We ran r²SCAN on Li3YBi2S6 (#12) and found that its nearest-neighbour bond length d(Li–S) is 2.71 Å, its nearest-neighbour bond length d(Y–S) is 2.75 Å and its nearest-neighbour bond length d(Bi–S) is 2.80 Å.

We ran r²SCAN on CuMgO2 (#141) and found that its bulk modulus is 153 GPa.

We ran r²SCAN on Sc3AuCN (#164) and found that its number of electrons in occupied 2p states per N atom is 4.3 and its centre of gravity of the occupied N 2p states with respect to the Fermi energy is -4.05 eV.

We ran r²SCAN on TaNi4Au (#216) and found that its stiffness coefficient c11 is 364 GPa, its stiffness coefficient c12 is 180 GPa and its stiffness coefficient c44 is 118 GPa.

We ran r²SCAN on LiO3 (lithium ozonide) (#44) and found that its mh* along a is 2.6 m_0, its mh* along b is 18 m_0 and its hole effective mass along c is 20 m_0.

When Ba6AsTe2Cl3 (C2/m) is calculated with r2SCAN+rVV10, the formation energy from the elements is -2.12 eV atom⁻¹.

We ran r²SCAN on MAB phase Mo2AlB2 and found that its ⟨V_Bader⟩(Mo) is 15.4 Å3, its ⟨V_Bader⟩(Al) is 6.8 Å3 and its ⟨V_Bader⟩(B) is 8.9 Å3.

When CeYBr6 (C2/m) is calculated with HSE06, the calculated band-gap energy is 4.29 eV.